{"formula": "m-hafnium oxide", "case": "O vacancy defect paired with a Si atom occupying a Hf lattice site, charge -1, spin 1/2, on the O site with 3 Hf at a mean 2.08 Å, about C1 symmetry, nucleus: O with 1 Si at 1.74 Å and 2 Hf at 2.09 to 2.13 Å, 1.74 Å from the atom with the most spin", "xc": "r2SCAN on HSE06 geometries", "remark": "the sign means little, as η is near 1", "¹⁷O CQ [MHz]": -2.57}